At the GGA-PBE level, a neutral titanium-site vacancy (VTi) (8-fold site) in Ti$_5$Ge$_3$ (#193) (32-atom cell, Ti-rich growth conditions) shows a formation energy of 2.21 eV.
At the PET-MAD-S 1.6 (machine-learned potential) level, a neutral copper-site vacancy (VCu) in Al$_4$CuRu (#123) (24-atom host supercell, chemical potentials taken from the elemental phases) shows a formation energy of 1.38 eV.
According to SevenNet-0+D3(BJ) (machine-learned potential), a neutral nitrogen-site vacancy (VN) (next to 4 Al) in AlGaNP (#156) (biaxially strained by -1% in the (0001) plane (ordered-cell indices), supercell of 32 atoms, chemical potentials of the pure elements) has a formation energy of 4.54 eV.
According to GGA-PBEsol, a neutral gallium-site vacancy (VGa) in CuPt-ordered In$_{0.5}$Ga$_{0.5}$Sb (#160) (28-atom host supercell, chemical potentials taken from the elemental phases) (remark: doubtful: it includes the strain energy of another functional's geometry) has a formation energy of 2.18 eV.
At the GGA-PBEsol level, a neutral tantalum-site vacancy (VTa) (next to 9 Ge and 1 Si) in Ta$_3$Ge$_5$Si (#5) (27-atom host supercell, chemical potentials taken from the elemental phases) (remark: doubtful: it includes the strain energy of another functional's geometry) shows a formation energy of 2.54 eV.
According to PBE+D3(BJ), a neutral sulfur-on-molybdenum antisite defect (SMo) (next to 3 S and 3 Se) in ordered MoS$_{0.5}$Se$_{1.5}$ (#156) (24-atom supercell at -1% equibiaxial strain parallel to (0001), pure elements as reservoirs) has a formation energy of 5.63 eV.
According to optB88-vdW, a neutral silicon-on-germanium antisite defect (SiGe) in ordered Si$_{0.875}$Ge$_{0.125}$ (#8) (32-atom cell, Si-rich growth conditions) (remark: doubtful: it includes the strain energy of another functional's geometry) has a formation energy of 0.15 eV.
At the PET-MAD-S 1.6 (machine-learned potential) level, a neutral Ge vacancy (site 2 of 6) in Ge3Si (P3m1) (32-atom cell, Ge-rich) shows a formation energy of 2.58 eV.
At the SevenNet-0 (machine-learned potential) level, a neutral magnesium-on-zinc antisite defect (MgZn) (site 3 of 3) in ordered Mg$_{0.4}$Zn$_{0.6}$S (#8) (30-atom host supercell, chemical potentials taken from the elemental phases) shows a formation energy of -1.19 eV.
According to WC, a neutral oxygen-site vacancy (VO) (next to 2 Al and 1 Ga) in ordered In$_{0.5}$Ga$_{0.5}$AlO$_3$ (#8) (30-atom host supercell, chemical potentials taken from the elemental phases) (remark: doubtful: it includes the strain energy of another functional's geometry) has a formation energy of 4.55 eV.
At the r²SCAN level, a neutral nitrogen-site vacancy (VN) (next to 3 Ge and 1 Si) in ordered Ge$_{1.5}$Si$_{1.5}$N$_4$ (#166) (28-atom host supercell, chemical potentials taken from the elemental phases) (remark: doubtful: it includes the strain energy of another functional's geometry) shows a formation energy of 4.18 eV.
According to r²SCAN, a neutral aluminum-on-cadmium antisite defect (AlCd) in spinel Al$_2$CdO$_4$ (28-atom host supercell, chemical potentials taken from the elemental phases) (remark: doubtful: it includes the strain energy of another functional's geometry) has a formation energy of -1.77 eV.
According to PET-MAD-S 1.6 (machine-learned potential), a neutral Y-on-Sc antisite (site 2 of 3) in YSc5N6 (P2/m) (24-atom cell, from the pure elements) has a formation energy of 1.07 eV.
According to LDA, a neutral S-on-Se antisite in Pb2SSe (R-3m) (28-atom cell, from the pure elements) (remark: doubtful) has a formation energy of -0.18 eV.
At the GGA-PBE level, a neutral oxygen interstitial defect (O$_{i}$) in InSc$_2$N$_3$ (#139) (30-atom host supercell, chemical potentials taken from the elemental phases) shows a formation energy of 0.78 eV.
At the MACE-MPA-0 (machine-learned potential) level, a neutral Pd vacancy in K2PdCl4 (P4/mmm) (28-atom cell, from the pure elements) shows a formation energy of 2.79 eV.
According to GGA-PBEsol, a neutral tungsten interstitial (W$_{i}$) in W$_2$RbO$_6$ (#225) (36-atom host supercell, chemical potentials taken from the elemental phases) (remark: doubtful) has a formation energy of 6.79 eV.
According to SevenNet-0 (machine-learned potential), a neutral tellurium-site vacancy (VTe) in ordered Zn$_{0.5}$Hg$_{0.5}$Se$_{0.5}$Te$_{0.5}$ (#25) (32-atom supercell at +0.5% (100) epitaxial strain ({100} in tetragonal indexing), pure-element chemical potentials) has a formation energy of 1.23 eV.
At the PET-OMat-S (machine-learned potential) level, a neutral germanium-on-selenium antisite defect (GeSe) in ThGeSe (#139) (30-atom host supercell, chemical potentials taken from the elemental phases) shows a formation energy of 2.89 eV.
According to r²SCAN, a neutral cadmium-site vacancy (VCd) in CdCaSi$_2$O$_6$ (#15) (40-atom host supercell, chemical potentials taken from the elemental phases) has a formation energy of 6.37 eV.
At the GGA-PBE level, a neutral arsenic-site vacancy (VAs) (site 1 of 5) in Al$_5$Ga$_2$P$_2$As$_5$ (#8) (42-atom host supercell, chemical potentials taken from the elemental phases) shows a formation energy of 3.94 eV.
At the PET-OMat-S (machine-learned potential) level, a neutral nickel interstitial (Ni$_{i}$) in NiRbCl$_3$ (#194) (30-atom host supercell, chemical potentials taken from the elemental phases) shows a formation energy of 1.65 eV.
At the GGA-PBE level, a neutral aluminum-site vacancy (VAl) (site 2 of 3) in Al$_5$W (#182) (36-atom cell, Al-rich growth conditions) shows a formation energy of 1.98 eV.
According to PET-OMat-S (machine-learned potential), a neutral Se vacancy (site 2 of 3) in a sheet of GaSe (36-atom cell, Ga-rich) has a formation energy of 1.42 eV.